Task: estimate the DFT-LDA result for cubic NiSnSe (#198) (biaxial ε$_{∥}$ = -3%, (111) plane).
Answer: density of states within about 0.4 eV of the Fermi energy 0.356 states/eV per atom

Q: What does GGA-PBEsol give for orthorhombic Hf$_{3}$Ni$_{2}$Si$_{3}$ (#63) (biaxial ε$_{∥}$ = -0.8%, (010) plane)?
A: The density of states within about 0.4 eV of the Fermi energy is 0.483 states/eV per atom, the E(ε) − E(0) is 1.669 meV/atom and the average in-plane normal stress (+ tensile, − compressive) is -2.256 GPa.

Task: estimate the DFT-LDA result for orthorhombic Co$_{3}$NiSi$_{8}$ (#47) (uniaxial strain ε = +2% along [001]).
Answer: density of states within about 0.4 eV of the Fermi energy 0.285 states/eV per atom

Q: What does SCAN give for tetragonal CsFe$_{2}$SiAs (#107) (without spin polarization)?
A: The density of states within about 0.4 eV of the Fermi energy is 0.957 states/eV per atom.

Task: estimate the GGA-PBE result for tetragonal RuCo$_{4}$Si$_{10}$ (#139) (biaxial ε$_{∥}$ = -2%, (001) plane).
Answer: density of states within about 0.4 eV of the Fermi energy 0.393 states/eV per atom, E(ε) − E(0) 5.261 meV/atom and average in-plane normal stress (+ tensile, − compressive) -3.224 GPa

Q: What does GGA-PBEsol give for monoclinic Hf$_{5}$ZrN$_{6}$ (#12) (biaxial ε$_{∥}$ = -3%, (001) plane)?
A: The density of states within about 0.4 eV of the Fermi energy is 0.283 states/eV per atom, the E(ε) − E(0) is 33.56 meV/atom and the average in-plane normal stress (+ tensile, − compressive) is -15.81 GPa.

Q: What does SCAN give for orthorhombic zirconium ruthenium phosphide (#62) (uniaxial strain ε = +1% along [001])?
A: The density of states within about 0.4 eV of the Fermi energy is 0.516 states/eV per atom.

Q: What does DFT-LDA give for monoclinic ordered CoAs$_{0.5}$Sb$_{0.5}$ (#8)?
A: The density of states within about 0.4 eV of the Fermi energy is 0.642 states/eV per atom.

Q: What does PBE+D3(BJ) give for hexagonal LaIBr (#187) (remark: doubtful)?
A: The density of states within about 0.4 eV of the Fermi energy is 0.880 states/eV per atom.

Q: What does GGA-PBE give for orthorhombic HfNb$_{2}$TiO$_{8}$ (#35) (remark: doubtful)?
A: The density of states within about 0.4 eV of the Fermi energy is 0.454 states/eV per atom and the spin polarisation of the electronic states near the Fermi level is 47.57 %.

Q: What does rev-vdW-DF2 give for monoclinic Os$_{3}$NiSb$_{3}$As$_{5}$ (#6) (biaxial ε$_{∥}$ = -1%, (001) plane) (remark: doubtful)?
A: The density of states within about 0.4 eV of the Fermi energy is 0.269 states/eV per atom.

Task: estimate the AM05 result for monoclinic WPt$_{6}$Al$_{6}$ (#8) (biaxial ε$_{∥}$ = -3%, (001) plane).
Answer: density of states within about 0.4 eV of the Fermi energy 0.437 states/eV per atom